1. ZnAl2Se4 in P-42m, no. 111, neutral aluminum-site vacancy, calculated in a cell of 56 atoms: HSE12 (remark: doubtful) theoretical widest gap near the Fermi level 1.718 eV; vs lab value: undoped ZnAl2Se4 (I-4): band gap = 3.5 eV (single crystal, 298 K)